Calculated properties

compound, space group, case, theory, remark, CBM depth below vacuum [eV], observed
Ba3Mo2O2(PO4)4, P-1, "(01-1) surface, ending in O (out of BaO2P) over O, BaOP (out of BaO2P) and 2 O, from the bulk band edges", HSE06, -, 3.87, -
stannite Cu2ZnGeS4, I-42m, "(101) surface, ending in half a plane of Zn over S, from the bulk band edges", r2SCAN, -, 4.25, -
SrBaSi, #62, "(100) surface, top layer Ba, then Sr, from the bulk band edges", HSE06, "The ionisation energy lies outside the usual range, so it may be wrong", 1.54, -
AgCaSb, #62, "(210) surface, top layer Sb, then Ca, from the bulk band edges", r2SCAN, -, 3.49, -
LiK3Si4, #62, "(101) surface, top layer 2 K, then K, from the bulk band edges", r2SCAN, -, 0.86, -
WMg3N4, #31, "(010) surface, top layer Mg2N2, then MgWN, from the bulk band edges", r2SCAN, -, 1.03, -
Mg2Sn2AsP3, C2, "(001) surface, ending in half a plane of As over Mg, from the bulk band edges", r2SCAN+rVV10, -, 3.29, -
Zn2Si2SbAs3, #5, "(11-1) surface, top layer ZnAs, then SiAs, from the bulk band edges", HSE06, -, 3.82, -
HgCd2S3, Cc, "(33-1) surface, ending in HgCd2S3 over HgCd2S3, from the bulk band edges", HSE06, -, 4.96, -
BaV2(P2O7)2, P-1, "(01-1) surface, ending in O (out of VO) over V (out of VO) and O, from the bulk band edges", HSE06, -, 3.42, -
BeAs2, #15, "(110) surface, top layer 2 As, then BeAs, from the bulk band edges", HSE06, -, 4.53, -
type-I clathrate Si, #223, "(211) surface, top layer half a plane of Si, then half a plane of Si, half a plane of Si and Si, from the bulk band edges", r2SCAN, -, 4.26, Si (Fd-3m): electron affinity = 4.05 eV (bulk)